First-principles data

Task: estimate the ωB97X-D3(BJ) result for the gas-phase reaction Hf(CH3O)3Cp + SiH(OSiH3)3 → Hf(Si(OSiH3)3)(CH3O)2Cp + CH3OH (second reactant: a molecular model of a hydride; surface modeled: silica).
Answer: ΔSr(T = 298 K, P = 1 bar) -32.8 J/(mol K) and ΔZPE_rxn 5.6 kJ/mol

Q: What does transition-state theory on optB88-vdW//r²SCAN+rVV10 give for Si3H8 adsorbed on amorphous SiO2 with 4.1 OH per nm² (1.45 nm² cell, gas at 10 Pa) (remark: not checked against measurements; one patch of a glass that a learned potential made; the slab has a lower form)?
A: The log10(θ) at adsorption-desorption equilibrium for the intact molecule, 250 °C, reactions ignored is -5.2.

Q: What does r²SCAN + Landauer transport give for the Σ51 (551)[1-10] symmetric tilt grain boundary in bcc W (remark: this method missed its lab check)?
A: The specific resistance is 1.22 fΩ m², the mean reflection coefficient for electrons is 49.7 % and the Landauer conductance divided by cross-sectional area is 0.4080 ×10¹⁵ S/m².

Q: What does ωB97X-V give for the gas-phase oxidative addition MoCp(CO)(NO) + CH3CH2I → Mo(C2H5)CpI(CO)(NO)?
A: The Hirshfeld charge of Mo in the first reactant is 0.43 e.

Task: estimate the DFT (PBEsol) result for Si-alloyed polar Pca2₁ ZrO2 with Si on 6.25% of cation sites (clamped to the polar phase's (001) plane at +2% biaxial strain, in its own lowest orientation, one quasi-random Zr30Si2O64 cell) (remark: not checked against measurements; the best-oriented polar phase is strongly distorted).
Answer: smallest of the three pseudocubic lattice parameters 4.979 angstrom, intermediate pseudocubic lattice parameter 5.139 angstrom and longest pseudocubic lattice parameter 5.396 angstrom

Q: What does r2SCAN meta-GGA give for Ag at the Σ7 (321)[-111] symmetric tilt grain boundary in fcc Cu (one solute atom per 0.96 nm²) (remark: not checked against measurements)?
A: The FS segregation energy with the solute staying at the site exposed by cleavage, substitutional site in bulk Cu as zero (negative = bound) is -0.58 eV.

Task: estimate the LAK on r²SCAN geometries result for an O atom (bonded to 1 In and 3 Zn at 1.98 to 2.11 Å) in amorphous In-Zn-O with In:Zn = 1:1 (defect-free, quenched sample 3) (remark: such values missed their lab check; a learned potential made the glass; the sign means little, as η is near 1).
Answer: ¹⁷O quadrupolar coupling constant C_Q -2.27 MHz

Q: What does r2SCAN meta-GGA give for a substitutional Tc impurity at the Ga site in monoclinic Ga2O3 (on the Ga site with 6 O neighbours at a mean 2.00 Å, net spin 3 μB at charge +1 and 2 μB at charge 0) (remark: this method missed its lab check)?
A: The (0/+) CTL above the VBM is 2.88 eV and the (0/+) CTL below the CBM is 0.14 eV.

Q: What does PBEsol on HSE06 geometries give for a vacancy of O in monoclinic ZrO2 [P21/c] (charge +1, spin 1/2, on the O site with 3 Zr at a mean 2.09 Å, about C1 symmetry, nucleus: Zr with 6 O at 2.04 to 2.26 Å, 3.47 Å from the atom with the most spin) (remark: not checked against measurements)?
A: The ⁹¹Zr quadrupole coupling constant CQ is -43.1 MHz.

Q: What does CCSD(T)//ωB97X-D3(BJ) give for the gas-phase ion-pair formation e⁻ + P(OMe)2 → P(OMe)⁺ + OCH3⁻ + e⁻ (remark: not checked against measurements)?
A: The 0 K thermochemical threshold energy is 9.98 eV.

Task: estimate the r²SCAN+rVV10//rev-vdW-DF2 result for Ta(NH)Cl4_ad on N-term. ε-TaN(10-11) (remark: the same calculation in rev-vdW-DF2 missed its lab check; a bond is so stretched that an adsorbate may be little more than its pieces; some starts fell apart, so it may be short-lived).
Answer: formation energy referenced to solid Ta and gas-phase HCl, NH3 and H2 -9.03 eV

Task: estimate the r²SCAN+rVV10 result for Pca2_1 Hf0.5Zr0.5O2:Ge with 3.12% Ge on the cation sublattice and 1.56% uncompensated O vacancies on the O sublattice (stress-free, one quasi-random Zr16Hf15GeO63 cell).
Answer: mean Bader net atomic charge on germanium 1.37 e, mean Bader net atomic charge on hafnium 2.73 e, mean Bader net atomic charge on zirconium 2.69 e and mean Bader net atomic charge on oxygen -1.35 e

Task: estimate the LAK on r²SCAN geometries result for a Ga atom (neighbours O at 1.84, 1.85 and 1.85 Å; nearest metal Zn at 3.13 Å; 1.65 Å from the defect) with the most spin in its sphere at an O vacancy (charge +1; the missing O was bonded to 2 Ga and 1 Zn; nearest metals Ga at 1.6 Å, Ga at 1.9 Å, Zn at 2.2 Å, Zn at 3.0 Å and Zn at 3.4 Å) in amorphous Ga-Zn-O with Ga:Zn = 1:5 (remark: not checked against measurements; a learned potential made the glass; the structure isn't a minimum in HSE06; the isotropic part lacks core polarization; this form is never the stable one in HSE06).
Answer: isotropic ⁶⁹Ga hyperfine interaction A_iso 1065 MHz, ⁶⁹Ga principal hyperfine coupling (smallest in magnitude) 1000 MHz, ⁶⁹Ga HFC tensor principal value of intermediate magnitude 1004 MHz and largest-magnitude principal component of the gallium-69 hyperfine interaction 1190 MHz

Task: estimate the r2SCAN meta-GGA result for a Ga atom (bonded to 4 O; to 5 O without the defect; 2.22 Å from the defect) at an O vacancy (charge 0; the missing O was bonded to 2 In and 2 Ga; nearest metals Ga at 1.8 Å, In at 1.9 Å, Ga at 2.2 Å, In at 2.7 Å and Ga at 3.3 Å) in amorphous In-Ga-O with In:Ga = 3:1 (remark: not checked against measurements; a learned potential made the glass; it may ionize in a larger cell; with the core hole its sign may differ).
Answer: initial-state Ga 1s core-level shift (CLS) from the mean Ga binding energy in the defect-free film 0.19 eV and initial-state contribution to the Ga 1s binding energy shift, referenced to the same atom with no defect present 0.28 eV

Task: estimate the r²SCAN+rVV10 result for the reaction Mo(CO)6 → Mo(CO)5* + CO at a full inhibitor layer of CF3COOH (bound by CF3COOH + NH2* → C2O2F3* + NH3; 3.4 per nm²), less one molecule per cell, on a-Si3N4 surface bearing 4.3 NH2 groups and 4.3 NH groups per nm² (1.16 nm² cell) (remark: one patch of a glass that a learned potential made; the slab has a lower form).
Answer: Mo–N distance of the forming or breaking bond in the activated complex 2.97 angstrom and Mo–C distance of the forming or breaking bond in the activated complex 2.93 angstrom

Task: estimate the ωB97M-V//r²SCAN+rVV10 result for Zn(acac)2 on hydroxylated α-Al2O3(0001) (15.3 bridging OH/nm²) (coverage 0.73 per nm², intact) (remark: not checked against measurements).
Answer: adsorption energy (negative if bound) -2.08 eV

Task: estimate the r²SCAN ΔSCF result for an O atom (neighbours Ga at 1.84 Å (which has 4 O), Ga at 1.87 Å (4 O), In at 2.18 Å (6 O)) in InGaZnO4 (amorphous, low density, 5.53 g/cm³) (defect-free, quenched sample 4) (remark: not checked against measurements; a learned potential made the glass).
Answer: O 1s core-level binding energy shift relative to the O average in the defect-free film 0.27 eV

Q: What does ωB97M-V//ωB97X-D3(BJ) give for the fragmentation of gaseous SiHBr⁺ to SiH⁺ and a neutral Br atom (remark: not checked against measurements)?
A: The dissociation energy at 0 K is 2.47 eV.

Q: What does RPBE ΔSCF on r²SCAN+rVV10 geometries give for a C atom (in C4H4S; bonded to H and 2 C, and to Ru of the surface) of reacted thiophene (rearranged) on bare (110) face of RuAl (coverage 1.00 per nm²) (remark: not checked against measurements; other products may be lower)?
A: The core-level C 1s binding-energy shift (relative to C bonded to H and 2 C in gaseous thiophene, after adding the adsorbate-free surface's work function) is -1.41 eV.

Task: estimate the HSE06 on r²SCAN geometries result for an O atom (bonded to 1 In, 1 Ga and 2 Zn; 3.55 Å from the defect) at interstitial H (charge +1; as a hydroxyl; nearest metals Ga at 2.3 Å, Zn at 2.4 Å, Ga at 2.7 Å, Zn at 2.9 Å and Ga at 3.6 Å) in In-Ga-Zn oxide (amorphous, 1:1:2 metal atomic ratio) (remark: such values missed their lab check; a learned potential made the glass).
Answer: ¹⁷O quadrupolar coupling constant C_Q -2.54 MHz

Q: What does harmonic transition-state theory on rev-vdW-DF2 give for the reaction dmpd* → CH3C(CH)CHC(CH2)CH3* + H* on Ru(10-15) (dmpd: 2,4-dimethylpentadienyl) (remark: this method missed its lab check on barriers)?
A: The log10 k_fwd (s⁻¹) at 200 °C is 6.3, the log10 k_fwd (s⁻¹) at 300 °C is 7.6, the log10 k_fwd (s⁻¹) at 400 °C is 8.5 and the log10(k_rev/s⁻¹) at 300 °C, per site at unit coverages is 8.7.

Q: What does HSE06 hybrid DFT give for a substitutional Ni impurity at the Zn site in zinc-blende ZnSe [F-43m, #216]?
A: The shortest Ni–Se bond length, q = 0 is 2.42 angstrom, the Ni displacement from the ideal lattice site, charge state 0 is 0.11 angstrom, the shortest Ni–Se bond length, q = -1 is 2.41 angstrom and the Ni displacement from the ideal lattice site, charge state -1 is 0.05 angstrom.

Q: What does r2SCAN meta-GGA give for P substitution for Si at the (101) TB in MnP-type NiSi (one solute atom per 1.01 nm²) (remark: not checked against measurements; the fracture surfaces are metastable)?
A: The ΔW_sep per solute atom (Rice-Wang), solute at the most stable site of either fracture surface, negative for embrittlement is -0.91 eV, the areal change in separation energy caused by the solute, for the most favorable site on either fracture surface is -0.14 J/m² and the surface binding energy of the solute with respect to a substitutional site in bulk NiSi, most stable site on either fracture surface, negative for binding is -1.11 eV.

Q: What does PBEsol on rescaled r²SCAN geometries give for a H interstitial in Ni3Al [Pm-3m, #221] (under 1 bar of H2, if no compound forms) (remark: not checked against measurements; run without spin, though r2SCAN would give the crystal moments; beyond the dilute limit, so only a formal value)?
A: The log₁₀ solubility of H (H/host atomic ratio) at 100 °C is 5.5, the log₁₀ solubility of H (H/host atomic ratio) at 400 °C is 1.3 and the log₁₀ solubility of H (H/host atomic ratio) at 800 °C is -0.7.

Task: estimate the HSE06 on r²SCAN geometries result for a Zn atom (bonded to 3 O and 1 H; to 4 O without the defect; 1.82 Å from the defect) at an O vacancy holding one H (charge +1; as H on metal; the missing O was bonded to 1 In, 2 Ga and 1 Zn; nearest metals Ga at 1.8 Å, Zn at 1.9 Å, In at 2.6 Å, Ga at 2.9 Å and Ga at 3.3 Å) in In-Ga-Zn oxide (amorphous, 1:3:6 metal atomic ratio) (remark: such values missed their lab check; a learned potential made the glass; includes a lasting rearrangement of the glass).
Answer: ⁶⁷Zn quadrupole coupling constant (C_Q) 23.3 MHz

Task: estimate the rev-vdW-DF2 result for a single Ta adatom on clean TaC(100) (remark: the same calculation in r2SCAN+rVV10 missed its lab check on metal adatoms).
Answer: adsorption energy relative to the free atom (negative = bound) -5.282 eV

Q: What does r²SCAN+rVV10 give for the reaction Si-H + H2 → Si-H + H2 of one molecule with one Si-H bond in amorphous SiCN:H dielectric whose H atomic fraction is 39% (represented by Si36N22C28H54) (at one 1.48 Å bond picked for a low transition state, with the attacked Si bonded to 1 H and 3 C, and the leaving H to 1 Si) (remark: the glass is a bond-switching model)?
A: The ΔZPE of the pre-reaction complex (vs. free molecule + bare glass) is 0.09 eV.

Task: estimate the PBEsol with spin–orbit coupling + Landauer transport result for the FCC Rh (111) / C11b WSi2 (110) heterostructure (listed from the bottom up, matched at 3:1 surface cells, strained by up to 1.7%, close-packed rows parallel) (remark: the same calculation in r2SCAN missed its lab check on sharp joins of pure metals; an idealized interface; sensitive to the cell, as the crystal has few channels).
Answer: specific resistance 9.99 fΩ m², mean electron reflectance for upward incidence from the lower Rh 96.7 %, mean electron reflection probability, upper WSi2 side 47.2 % and Landauer conductance divided by cross-sectional area 0.07205 ×10¹⁵ S/m²

Q: What does rev-vdW-DF2 give for Cu(iPr-amd) adsorbed on Al-terminated θ-CuAl2(001) precovered with 6.6 CH3 per nm² (1.83 nm² cell, iPr-amd: N,N'-diisopropylacetamidinate) (remark: the surface itself rearranges; the layer rearranges into a higher form than its reference, and a lower one may exist)?
A: The net adsorbate charge (Bader partitioning of the electron density) is -1.07 e, the adsorption-induced work function shift Δφ is -0.52 eV and the highest harmonic wavenumber of the adsorbate is 3150 cm^-1.

Task: estimate the optB88-vdW//r²SCAN+rVV10 result for MoO2Cl2 adsorbed on a full inhibitor layer of trichloro(propyl)silane (bound by Si(nPr)Cl3 → SiC3H7* + 3 Cl*; 2.0 per nm²) on bare (110) face of molybdenum (1.54 nm² cell) (remark: not checked against measurements; it binds more strongly between the inhibitors).
Answer: energy change on adsorption of the intact molecule (negative if bound) -0.71 eV

Task: estimate the DFT (PBEsol) result for randomly distributed O_N substitutional defects in ZrN [Fm-3m, #225] (12.0 per 100 lattice sites, or 24% of the N sites).
Answer: density of states at the Fermi level 0.33 states/(eV atom)

Q: What does HSE06 hybrid DFT give for the complex formed by a F interstitial and a H interstitial in monoclinic HfO2 (net spin 1 μB at charge -1 and 0 μB at charge -2, in a metastable form at charge -1) (remark: one charge is never the lowest (negative U); the pair isn't bound at some charges)?
A: The mass-weighted lattice relaxation ΔQ between the -1 and -2 charge states is 3.39 amu^½ Å and the largest shift in atomic position between the relaxed -1 and -2 charge states is 0.43 angstrom.